Computed values

amorphous-phase HfSiO4, reaction Si-O + HBr → Si-Br + H-O of one molecule with one Si-O bond, for one 1.61 Å Si–O bond chosen for a low-energy transition state, attacked Si bonded to 4 O, leaving O bonded to 1 Si and 1 Hf with a bond angle of 109° / r2SCAN+rVV10 (remark: a learned potential made the glass; other bonds change too; the attacked bond doesn't fully break) / ΔE_ZPE for the reaction (starting from the free gas and the empty glass) 0.14 eV
bare (100) facet of MgO, band of the antisymmetric deformation of CH3 bonded to Mg and Si (mixed with the antisymmetric deformation of CH3 bonded to N; antisymmetric deformation of CH3 bonded to Si; 3 modes per cell) at the reacting site after the step SiMe3(NMe2) → SiMe3* + NMe2*, cell area 1.4 nm² / r2SCAN+rVV10 (remark: such values missed their lab check in r2SCAN+rVV10; the product may have lower forms) / ω_harm (intensity-weighted mean) 1449 cm⁻¹ / harmonic vibrational frequency upon H-to-D isotopic substitution 1046 cm⁻¹
amorphous-phase Ta2O5, one triplet O2 molecule, lowest-energy solute site in one amorphous cell, centred 3.24 Å from the nearest atom of the solute-free host, minimum solute–host separation r(O–O) = 2.95 Å / r2SCAN+rVV10 (remark: not checked against measurements; a learned potential made the glass; the search can miss sites where the gas takes an electron or reacts) / incorporation energy E_inc (free-gas reference, negative means bound) -0.38 eV / zero-point energy correction to the solution energy 0.02 eV
amorphous 5:1:6 indium-gallium-zinc oxide, O atom (of those within 4 Å) whose 1s level changes most at an O vacancy holding one H (charge -1; with two electrons trapped on metals) / LAK on r2SCAN geometries (remark: such values missed their lab check; a learned potential made the glass; most sites may ionize in a larger cell; some sites aren't minima in HSE06; some sites include a lasting rearrangement of the glass; most sites are probably less stable than at charge +1) / absolute value of C_Q(¹⁷O), averaged over 28 sites 3.01 MHz / lowest absolute value of C_Q(¹⁷O) across 28 sites 1.48 MHz / maximum magnitude of the ¹⁷O quadrupolar coupling constant C_Q over 28 sites 5.25 MHz / spread (1 s.d.) in the absolute value of the nuclear quadrupole coupling constant C_Q of ¹⁷O among 28 sites 1.18 MHz
an O vacancy with added N near the interface of amorphous Al2O3 on SnO(001), 1.1 Å into the amorphous Al2O3 from interface 1 / HSE06+D3(BJ) (remark: one site in one model) / total spin magnetic moment (q = -1) 0.00 μ_B / nearest-neighbor distance of the N atom, to Al, charge state -1 1.791 angstrom / IAO charge on the nitrogen atom (q = -1) -1.13 e
O-vacancy defect with NH added, near the a-HfO2/a-InGa3Zn2O8 heterointerface, a-InGa3Zn2O8 side of interface 1, d = 0.7 Å / HSE06 (remark: one site in one model; the passivant doesn't stay bonded at the defect; this method missed its lab check) / A_iso(14N) of the atom with the highest spin population, q = +5 48.8 MHz
bixbyite In2O3 in Ia-3, complex of a Ga dopant on an In site and a Mo dopant on an In site, charge +1, spin 1, on the In site with 6 O at a mean 2.18 Å and the In site with 6 O at a mean 2.19 Å, about C1 symmetry, nucleus: In with 6 O at 2.16 to 2.27 Å, 3.38 Å from the atom with the most spin / HSE06 (remark: the isotropic part lacks core polarization) / indium-115 isotropic HFC constant 112 MHz / axial hyperfine parameter b for indium-115 (with A∥ = a + 2b) 1.67 MHz
the reaction CH3CH2OH* → CH2CH2OH* + H* on Mo(110) precovered with 2.3 (Cp) per nm², 1.75 nm² cell / rev-vdW-DF2 (remark: not checked against measurements) / energy change of the surface reaction, each species adsorbed on its own -0.36 eV
SiMe4 adsorbed on hydroxylated monoclinic HfO2(001), with 7.6 bridging OH per nm², intact molecule, surface coverage 0.95 nm^-2 / ωB97M-V//r2SCAN+rVV10 (remark: not checked against measurements) / adsorption energy (negative if bound) -0.57 eV
wurtzite GaN, complex of a Be dopant on a Ga site and a F interstitial defect, lowest-energy configuration for each charge state / r²SCAN (remark: not checked against measurements) / Ω_rel at q = 0 3.2 Å3 / dE_f/dε for biaxial strain in the (001) plane, tension positive, q = 0 -117 meV/% / strain derivative of the defect formation energy for uniaxial stress along [100] (tensile strain positive), charge state 0, minimum over defect orientations -83 meV/% / maximum ∂E_form/∂ε over orientations, uniaxial tension along [100] with lateral relaxation, charge state 0 39 meV/%
cassiterite (SnO2), Co dopant on a Sn site, N↑ − N↓ equivalent to 3 μB at q = 0 and 4 μB at q = -1, higher-lying local minimum at q = 0 / HSE06 (remark: a lower electronic state was found; from an extrapolated curve; such barriers missed their lab check, and real ones can be far lower) / height of the crossing point above the initial-state minimum in the configuration coordinate diagram, hole capture at q = -1 0.00 eV
silanol-terminated SiO2 (α-cristobalite, (101) face) with 4.9 single ≡Si–OH sites per nm², C atom (in C9H24HfN3O3; bonded to 3 H and N; one of 3 alike) of the adsorbed product of the step O-Hf(NEtMe)3* + O3 → O-Hf(NEtMe)2(NMeCHMe-OOOH)* (earlier: Hf(NEtMe)4 binds at O-H and loses NEtMe as HNEtMe), coverage 0.61 × 10¹⁴ cm⁻² / r2SCAN ΔSCF on r2SCAN+rVV10 geometries (remark: not checked against measurements; the product may have lower forms) / C 1s binding-energy shift relative to gas-phase Hf(NEtMe)4 (C bonded to 3 H and N), averaged over 4 atoms of this kind 0.01 eV / initial-state part of the C 1s shift relative to C bonded to 3 H and N in gaseous Hf(NEtMe)4, a mean over 4 such atoms 0.44 eV / final-state part of the C 1s binding-energy shift vs. the mean of 4 C atoms bonded to 3 H and N in gas-phase Hf(NEtMe)4 -0.43 eV
tetragonal InAlP2 in P-4m2, O dopant on a P site, best-case growth conditions for incorporation, μ_O = -5.02 eV and μ_P = -0.76 eV with the elemental standard states as zero / r2SCAN with HSE06 band edges (remark: not checked against measurements) / formation energy in the +1 charge state with the Fermi level at the valence band maximum 1.79 eV / formation energy in the 0 charge state with the Fermi level at the valence band maximum 2.92 eV / formation energy in the -1 charge state with the Fermi level at the valence band maximum 3.87 eV / formation energy with the Fermi level at midgap 2.74 eV
amorphous 2:3:1 indium-gallium-zinc oxide, In atom (bonded to 5 O at 2.04 to 2.27 Å), pristine structure from quench run 6 / LAK on r2SCAN geometries (remark: such values missed their lab check, which had only other elements; a learned potential made the glass) / ¹¹⁵In NQCC (C_Q) -294 MHz
clean (110) surface of tungsten, Cl atom (in ClOW; bonded to W, and to W of the surface) of reacted WOCl4 (split into ClOW (on W) and 3 × Cl (on W)), coverage 0.88 × 10¹⁴ cm⁻² / PBEsol ΔSCF on r2SCAN+rVV10 geometries (remark: its lab check passed, but had no case like this; other products may be lower) / Cl 2p3/2 BE (vs. EF, one-point calibration to experiment) 199.06 eV
α-Al2O3 in R-3c, complex of a C dopant on an Al site and a Ga dopant on an Al site, charge +3, spin 1, about C1 symmetry, nucleus: O with 4 Al at 1.89 to 2.05 Å, 4.49 Å from the atom with the most spin / HSE06 / principal component of A(¹⁷O) with the smallest absolute value 1.91 MHz / ¹⁷O principal hyperfine coupling constant (middle by magnitude) 2.09 MHz / ¹⁷O A-tensor eigenvalue of largest magnitude -55.8 MHz / A_iso^core(¹⁷O) 16.1 MHz
thermal (non-plasma) ALD of cobalt on Co(0001): Co(Me-amd)2 followed by CH3CH(CH3)OH, doses: 10 Pa for 2 s then 100 Pa for 10 s, with 5 s purges, Me-amd: N,N'-dimethylacetamidinate / a mean-field microkinetic model on RPBE//rev-vdW-DF2 (worse than guessing on published processes) (remark: this model missed its lab check; the model has no sink for the precursor's carbon, so any that stays limits growth; saturation is unsure, as dense layers rebuild the surface; no growth of Co; that may be false, as this functional puts deposition too far uphill) / net GPC (Co, 100 °C) 0.00 atoms/nm² / net GPC (Co, 200 °C) 0.00 atoms/nm² / net GPC (Co, 300 °C) 0.00 atoms/nm² / net GPC (Co, 400 °C) 0.00 atoms/nm²
hexagonal La2O3 in P-3m1, Sc dopant on a La site, charge -1, spin 1/2, about Cs symmetry, nucleus: La with 7 O at 2.36 to 2.87 Å, 3.8 Å from the atom with the most spin, mean of 2 alike / DD-PBE0 on HSE06 geometries (remark: hardly checked against measurements for such a metal; the cell is far too small for this state; the orbital term is left out, and may be large; the isotropic part lacks core polarization) / ¹³⁹La isotropic hyperfine coupling constant -8.34 MHz / ¹³⁹La dipolar hyperfine term A_dip (A∥ = A_iso + 2A_dip) 3.53 MHz
InCl3 adsorbate on a bare m-ZrO2(-111) slab, intact molecule, surface coverage 0.75 nm^-2 / r2SCAN+rVV10 / total Bader charge summed over the adsorbate atoms, net of nuclear charge -0.11 e / adsorbate-induced shift of the vacuum level 0.66 eV
cubic ZrC in Fm-3m, Os_i migration / r²SCAN / QB(Os, TS) from Bader charge analysis 0.20 e / Os magnetic moment at the saddle point 0 μ_B / relaxation volume ΔV_rel at the transition state 25.0 Å3 / minimum Os-C distance at the transition state 1.93 angstrom / minimum Os-Zr distance at the transition state 2.24 angstrom
SiC in F-43m, P on C's site at the Si core of the 30° Shockley partial, Burgers vector 1/6⟨112⟩, line along ⟨110⟩, glide plane (111), core structure: glide set, with its core atoms paired along the line, one defect per 12.3 Å of line / HSE06 on r2SCAN geometries (remark: not checked against measurements) / lowest-formation-energy charge state in the dislocation core, EF at midgap 1 e / lowest-formation-energy charge state in the bulk crystal, EF at midgap 1 e
amorphous 3:2:1 indium-gallium-zinc oxide, O atom (bonded to 1 In and 2 Ga; 3.00 Å from the defect) at an O vacancy holding one H (charge +1; as H on metal; the missing O was bonded to 1 In, 1 Ga and 1 Zn; nearest metals Ga at 1.8 Å, In at 2.1 Å, Zn at 2.3 Å, Ga at 3.1 Å and In at 3.7 Å) / r²SCAN (remark: such values missed their lab check; a learned potential made the glass) / nuclear quadrupole coupling constant C_Q of ¹⁷O 5.50 MHz / electric field gradient asymmetry parameter 0.44
gas-phase protolysis Ti(N(CH3)2)2Cl2 + N2H4 → Ti(N(CH3)2)(NH2NH)Cl2 + HN(CH3)2 / ωB97M-V//ωB97X-D3(BJ) (remark: this method missed its lab check on transition metals' reaction enthalpies) / H(products) − H(reactants) at 298 K -24.7 kJ/mol / reaction Gibbs free energy (T = 100 °C, p = 1 bar) -23.0 kJ/mol / reaction Gibbs free energy (T = 200 °C, p = 1 bar) -23.0 kJ/mol / reaction Gibbs free energy (T = 300 °C, p = 1 bar) -23.1 kJ/mol / reaction Gibbs free energy (T = 400 °C, p = 1 bar) -23.2 kJ/mol
amorphous 1:3:6 indium-gallium-zinc oxide, O atom (neighbours Ga at 1.87 Å (which has 5 O), Zn at 1.87 Å (4 O), Zn at 2.00 Å (5 O); 3.89 Å from the defect) at an O vacancy holding one H (charge -1; as H on metal; the missing O was bonded to 1 In, 1 Ga and 2 Zn; nearest metals Zn at 1.5 Å, Ga at 1.7 Å, Zn at 2.0 Å, In at 2.6 Å and Ga at 3.5 Å) / r²SCAN (remark: such values missed their lab check; a learned potential made the glass; metals trap two of the electrons, and in HSE06 such forms are almost never as stable as charge +1) / nuclear quadrupole coupling constant C_Q of ¹⁷O 5.80 MHz / electric field gradient asymmetry parameter 0.45
H-terminated Ge(111) with one H per top-layer Ge atom, etch step (*Ge)3Ge(OCH3) + HF(g) → (*Ge)2GeF(OCH3) + *GeH (HF breaking the Ge-Ge back bond), 1.25 nm² surface cell / transition-state theory on rev-vdW-DF2//r2SCAN+rVV10 (remark: r2SCAN+rVV10 missed its lab check on barriers) / common logarithm of the reaction frequency per free site in s⁻¹ at 25 °C, gas supplied at 1 Torr -21.4 / common logarithm of the reaction frequency per free site in s⁻¹ at 250 °C, gas supplied at 1 Torr -10.9 / common logarithm of the reaction frequency per free site in s⁻¹ at 600 °C, gas supplied at 1 Torr -5.2 / log10 of the rate constant (s⁻¹) from the adsorbed state at 25 °C -20.3 / log10 of the rate constant (s⁻¹) from the adsorbed state at 250 °C -6.2 / log10 of the rate constant (s⁻¹) from the adsorbed state at 600 °C 1.4
clean Si0.5Ge0.5(001)-2×1, band of the Si-Si stretch of SiH3 bonded to Si (mixed with the motion of the slab's own bonds; one mode per cell) at the reacting site after the step SiH4(g) → SiH3* + H* (at the two atoms of one dimer (bare Si and bare Si)), 2.5 nm² cell / rev-vdW-DF2 (remark: not checked against measurements; the product may have lower forms) / infrared intensity I⊥ (per cell, field perpendicular to the surface plane) 0.3 km/mol
amorphous gallium zinc oxide (5:1 Ga:Zn) with one O replaced by F, fluorine incorporated as fluoride, bridging two gallium atoms at 1.85 and 2.04 Å, defect charge +1 / r²SCAN (remark: a learned potential made the glass) / ω_max of the defect (harmonic, host fixed) 460 cm⁻¹ / net Bader charge of that fluorine atom -0.76 e
HF-mediated Ge–Si bond scission in the SiGe model cluster Ge(SiH3)(OH)2-SiH3 in water, no explicit water beyond the model, etchant concentration 1 mol·L⁻¹, direct mechanism, no adduct formed / r2SCAN-D4/SMD//B3LYP-D4 (remark: this method missed its lab check; ωB97M-V's barriers for Ge and SiGe are far above those from measured etch rates) / Gibbs energy of activation at 25 °C taken as the largest increase from the reactants or any preceding minimum 159.3 kJ/mol / log₁₀(k_TST/s⁻¹) per bond (25 °C, [etchant] = 1 M) -15.1
gaseous SnF(OH)2, name: fluorodihydroxotin / G0W0@ωB97X-D3(BJ)//ωB97X-D3(BJ) (remark: not checked against measurements) / electron binding energy of occupied level 7, numbered downward from the highest with degenerate levels taken together 14.4 eV / electron binding energy of occupied level 8, numbered downward from the highest with degenerate levels taken together 15.8 eV / electron binding energy of occupied level 9, numbered downward from the highest with degenerate levels taken together 16.2 eV / electron binding energy of occupied level 10, numbered downward from the highest with degenerate levels taken together 16.4 eV / electron binding energy of occupied level 11, numbered downward from the highest with degenerate levels taken together 18.3 eV / electron binding energy of occupied level 12, numbered downward from the highest with degenerate levels taken together 30.6 eV
amorphous In-Ga oxide (In:Ga = 1:2), O atom (bonded to 2 In and 1 Ga; 2.96 Å from the defect) at an O vacancy (charge +2; the missing O was bonded to 1 In and 2 Ga; nearest metals In at 2.4 Å, Ga at 2.5 Å, Ga at 2.6 Å, Ga at 2.8 Å and Ga at 3.2 Å) / HSE06 on r2SCAN geometries (remark: such values missed their lab check; a learned potential made the glass; includes a lasting rearrangement of the glass) / nuclear quadrupole coupling constant C_Q of ¹⁷O 6.24 MHz
amorphous-phase Al2SiO5, reaction Si-O + H2 → Si-H + H-O of one molecule with one Si-O bond, attack on the Si of one SiO4 unit, at a 1.61 Å bond selected for a low-lying product, leaving O shared by 1 Si and 1 Al at an angle of 113° / r2SCAN on r2SCAN+rVV10 geometries (remark: the same calculation in r2SCAN+rVV10 missed its lab check on reaction energies; a learned potential made the glass; other bonds change too; the search is unsure in glasses with a metal) / ΔE_rxn (vs. free molecule + empty glass, negative = favourable) 0.56 eV
cubic Y2O3 in Ia-3, interstitial O, net spin 0 μB at charge +2 and 1 μB at charge +1 / HISS (remark: such values missed their lab check) / photon energy of vertical emission on electron capture at charge +2, if radiative 0.50 eV